## Na3MnNp2Te6 (C2/m), 237Np Mössbauer spectrum
r2SCAN+rVV10 results
isomer shift against NpAl2 (Np): 15 mm/s

## Pa6NpN12 (R-3), 237Np Mössbauer spectrum
r²SCAN results
isomer shift against NpAl2 (Np): -50 mm/s

## Rb2NpO4 (I4/mmm), 237Np Mössbauer spectrum
r²SCAN results
isomer shift against NpAl2 (Np): -59 mm/s

## NaCoNp2S4 (Cmcm), 237Np Mössbauer spectrum
r²SCAN results
isomer shift against NpAl2 (Np): 21 mm/s

## RbBa2NpS5 (Immm), 237Np Mössbauer spectrum
r2SCAN+rVV10 results
isomer shift against NpAl2 (Np): -23 mm/s

## NaMgNpCl6 (P-31c), 237Np Mössbauer spectrum
r²SCAN results
isomer shift against NpAl2 (Np): 30 mm/s

## Na4NpO4(OH)3·2H2O (P-1), 237Np Mössbauer spectrum
r²SCAN results
isomer shift against NpAl2 (Np): -80 mm/s
quadrupole coupling (Np): -134.73 mm/s
field gradient Vzz (Np): -68.9 ×10²¹ V/m²
field gradient's asymmetry (Np): 0.47

## LiBa2NpO6 (C2/m), 237Np Mössbauer spectrum
r²SCAN results
isomer shift against NpAl2 (Np): -85 mm/s
quadrupole coupling (Np): -2.99 mm/s
field gradient Vzz (Np): -1.53 ×10²¹ V/m²
field gradient's asymmetry (Np): 0.81

## K3NaNp2Te6 (C2/m), 237Np Mössbauer spectrum
r2SCAN+rVV10 results
isomer shift against NpAl2 (Np): 8 mm/s

## Ba2SrNpO6 (P2_1/c), 237Np Mössbauer spectrum
r²SCAN results
isomer shift against NpAl2 (Np): -63 mm/s

## KNpVCl6 (P-31c), 237Np Mössbauer spectrum
r²SCAN results
isomer shift against NpAl2 (Np): 29 mm/s

## Na2NpS3 (C2/m), 237Np Mössbauer spectrum
r²SCAN results
isomer shift against NpAl2 (Np): -4 mm/s

## Rb3NpPu3S8 (R-3m), 237Np Mössbauer spectrum
r2SCAN+rVV10 results
isomer shift against NpAl2 (Np): 1 mm/s

## Ba3CeNp2O9 (P-3m1), 237Np Mössbauer spectrum
r²SCAN results
isomer shift against NpAl2 (Np): -13 mm/s

## NpO2(IO3)2 (P2_1/c), 237Np Mössbauer spectrum
r2SCAN+rVV10 results
isomer shift against NpAl2 (Np): -46 mm/s

## TlInNpBr6 (P4_2nm), 237Np Mössbauer spectrum
r²SCAN results
isomer shift against NpAl2 (Np): 0.00 mm/s